At the HSE06 on r²SCAN+rVV10 geometries level, a free-standing (001) film of 6 cation layers cut from polar orthorhombic (Pca21) HfO2 (polar axis c, with 1 H2O taken up on each face and 1 × (H⁺ taken off on the positive face and H⁺ added on the negative face) per 26 Å² cell) (remark: not checked against measurements; sensitive to the arrangement of H; the k-mesh can miss a band edge) shows an ionisation energy of the positively polarised face of 7.77 eV, an ionization energy of the negative polar surface of 6.48 eV, an electron affinity (EA) on the face with positive polarisation charge of 2.15 eV, an EA of the negatively polarized surface of 0.86 eV and a calculated energy gap (counting any surface states) of 5.62 eV.

At the r²SCAN+rVV10 level, a vacuum-separated Hf0.5Zr0.5O2 (111) slab containing 5 cation planes and constructed from the non-centrosymmetric orthorhombic structure (space group Pca2_1) (bare slab strained biaxially to +1.5%, with c as the polar axis and Hf planes alternating with Zr planes) (remark: not checked against measurements; the k-mesh can miss a band edge) shows an ionisation energy of the positively polarised face of 5.78 eV, an ionization energy of the negative polar surface of 7.06 eV, an electron affinity (EA) on the face with positive polarisation charge of 2.64 eV, an EA of the negatively polarized surface of 3.92 eV and a calculated energy gap (counting any surface states) of 3.14 eV.

According to r²SCAN+rVV10, a free-standing ZrO2 slab (parent phase: non-polar orthorhombic Pbcn, orientation: (111), cation layers: 8) (pristine surface, indexed using lattice parameters 5.0, 5.6 and 5.2 Å) (remark: the same calculation in HSE06 missed its lab check; the Pbcn crystal isn't quite a minimum; it may have no barrier to the lower form; only metastable; the k-mesh can miss a band edge) has an ionization energy from the bulk VBM averaged over both surfaces of 7.53 eV.

At the one-shot HSE06 on r²SCAN+rVV10 orbitals and geometries level, a free-standing (111) film of 3 cation layers cut from brookite (Pbca) TiO2 (indexed on a 9.2 × 5.4 × 5.1 Å cell, bare) (remark: this method missed its lab check; the k-mesh can miss a band edge) shows an ionization energy from the bulk VBM averaged over both surfaces of 8.15 eV.